Compound, System, Functional, Remark, Result
NH2/NH-terminated β-Si3N4(0001) with 6.0 NH2 nm⁻² and 6.0 NH nm⁻², "Ta atom (in a molecule with no bond to the surface; bonded to 5 N) of intact adsorbed Ta(NMe2)5, adsorbed at an areal density of 0.67/nm²", PBEsol ΔSCF on r2SCAN+rVV10 geometries, "its lab check passed, but had no case like this; its calibration, in a metal, may not carry over; less sure for a transition metal in a compound", "Ta 4f7/2 binding energy (referenced to the vacuum level of the adsorbate-free surface, calibrated to one measured line) 28.12 eV"
pristine Ta(110), "surface Ta atom (bonded to 10 Ta, and to F and Mo of the adsorbate; 0.1 Å above the adsorbate-free surface's top heavy atom; one of 2 alike) beside reacted MoF6 (split into F4Mo (on Ta) and 2 × F (on Ta)), adsorbed at an areal density of 0.81/nm²", PBEsol ΔSCF on r2SCAN+rVV10 geometries, "its lab check passed, but had no case like this; other products may be lower", Ta 4f7/2 core-level binding energy relative to EF (calibrated against one experimental peak) 22.09 eV; Ta 4f7/2 BE shift from the substrate signal 0.53 eV
"Si(100)-p(2×2) (clean, buckled dimers)", "Ta atom (in C12H29N3Ta; bonded to 3 N, and to Si of the surface) of reacted Ta(NtBu)(NEt2)3 (split into C12H29N3Ta (on Si) and C4H10N (on Si)), adsorbed at an areal density of 0.42/nm²", HSE06 ΔSCF on r2SCAN+rVV10 geometries, "its lab check passed, but had no case like this; its calibration, in a metal, may not carry over; other products may be lower; less sure, as electrons probably drifted into a level that the hole pulls down; less sure for a transition metal in a compound", "Ta 4f7/2 binding energy (referenced to the vacuum level of the adsorbate-free surface, calibrated to one measured line) 29.46 eV"
"bare θ-TaN(0001), ending in Ta", "surface Ta atom (bonded to 3 N, and to F and Mo of the adsorbate; 0.1 Å above the adsorbate-free surface's top heavy atom) beside reacted MoF6 (split into F4Mo (on Ta) and 2 × F (on Ta)), coverage 1.12 per nm²", PBEsol ΔSCF on r2SCAN+rVV10 geometries, "its lab check passed, but had no case like this; the surface is metastable, as it has a lower form; its calibration, in a metal, may not carry over; other products may be lower", Ta 4f7/2 core-level binding energy relative to EF (calibrated against one experimental peak) 22.86 eV
pristine (010) facet of Pnma NiSi (smallest lattice constant b), "Ta atom (bonded to 5 F, and to Ni of the surface) of intact adsorbed TaF5, adsorbed at an areal density of 0.89/nm²", r2SCAN ΔSCF on r2SCAN+rVV10 geometries, "its lab check passed, but had no case like this; the thin slab distorts; the surface is metastable, as it has a lower form; partly dissociated, with a bond stretched by over 18%; its calibration, in a metal, may not carry over; at best metastable, as a reacted form is lower; less sure for a transition metal in a compound", Ta 4f7/2 core-level binding energy relative to EF (calibrated against one experimental peak) 26.37 eV
amorphous Ta2O5 surface with OH at an areal density of 4.7 nm⁻², "Ta atom (in C12H29N3Ta; bonded to 3 N, and to 2 O of the surface) of the adsorbed product of the step O-H* + Ta(NtBu)(NEt2)3 → O-Ta(NtBu)(NEt2)2* + HNEt2, adsorbed at an areal density of 0.79/nm²", PBEsol ΔSCF on r2SCAN+rVV10 geometries, "its lab check passed, but had no case like this; one small patch, and a learned potential made the glass; the surface is metastable, as it has a lower form; its calibration, in a metal, may not carry over; the product may have lower forms; less sure for a transition metal in a compound", "Ta 4f7/2 binding energy (referenced to the vacuum level of the adsorbate-free surface, calibrated to one measured line) 27.91 eV"
amorphous InGaZnO4 surface with OH at an areal density of 6.9 nm⁻², "Ta atom (in C8H20N2OTa; bonded to 2 N and O, and to 3 O of the surface) of the adsorbed product of the step O-Ta(NtBu)(NEt2)2* + H2O → O-Ta(NtBu)(NEt2)(OH)* + HNEt2 (earlier: Ta(NtBu)(NEt2)3 binds at O-H and loses NEt2 as HNEt2), adsorbed at an areal density of 0.86/nm²", r2SCAN ΔSCF on r2SCAN+rVV10 geometries, "its lab check passed, but had no case like this; one small patch, and a learned potential made the glass; the surface is metastable, as it has a lower form; its calibration, in a metal, may not carry over; the product may have lower forms; less sure for a transition metal in a compound", "Ta 4f7/2 binding energy (referenced to the vacuum level of the adsorbate-free surface, calibrated to one measured line) 28.96 eV"
OH-terminated α-cristobalite SiO2(101) bearing 4.9 single Si–OH groups per square nanometer, "Ta atom (in C8H23N4Ta; bonded to 4 N, and to O of the surface) of the adsorbed product of the step O-Ta(NMe2)4* + H → O-Ta(NMe2)3(NMeCH2)* + H2 (earlier: Ta(NMe2)5 binds at O-H and loses NMe2 as HNMe2), adsorbed at an areal density of 0.61/nm²", PBEsol ΔSCF on r2SCAN+rVV10 geometries, "its lab check passed, but had no case like this; its calibration, in a metal, may not carry over; the product may have lower forms; less sure for a transition metal in a compound", "Ta 4f7/2 binding energy (referenced to the vacuum level of the adsorbate-free surface, calibrated to one measured line) 29.38 eV"